Computed values

| compound | system | theory | remark | result |
|---|---|---|---|---|
| SiO₂ (amorphous, OH surface density 4.1/nm²) | etch step (*O)3SiF + SF4(g) → (*O)2SiF2 + *OSF3 (SF4 breaking the Si-O back bond), fourfold-coordinated Si, initially 1.58 Å from F and 1.60/1.61/1.63 Å from its O neighbors, 1.60 Å bond dissociates, 1.45 nm² simulation cell | r2SCAN+rVV10 | one patch of a glass that a learned potential made; one site of one small amorphous model; the reference surface relaxed to a lower form; the surface is metastable, as it has a lower form | slab HOMO energy vs. vacuum before the reaction step -8.31 eV; lowest unoccupied orbital energy of the initial slab on the absolute vacuum scale -2.09 eV; shift in the cell's outward dipole moment in the adsorbed-product state, referenced to the surface before the step 0.36 e Å |
| β-Si₃N₄(0001) with NH₂ and NH coverages of 6.0 and 6.0 nm⁻² | etch step (*N)2(*NH)SiH + HF(g) + H2O(g) → (*N)2(*NH)SiF + H2(g) + H2O(g) (HF replacing H, with H2O as the proton's relay), supercell cross-section 1.50 nm² | r2SCAN+rVV10 | - | slab HOMO energy vs. vacuum after reaction, with any gas-phase product removed -4.42 eV; E_LUMO − E_vac of the slab (after the step, any gaseous product desorbed) -0.57 eV; dipole moment change Δμ_z per cell (z pointing out of the surface, after minus before the step, any volatile product removed) -0.08 e Å |
| clean Si(111)-2×2 with adatoms | reaction BCl3(g) → BCl2* + Cl* (dissociative adsorption; BCl2 goes to the Si rest atom and Cl to the Si adatom) at an adatom and the nearest rest atom (bare Si and bare Si), slab area 1.54 nm² per cell | r2SCAN+rVV10 | its k-points omit Γ, so the gap may be too wide | slab HOMO energy vs. vacuum before reaction -5.12 eV; position of the initial slab's lowest empty electronic state relative to E_vac -4.34 eV |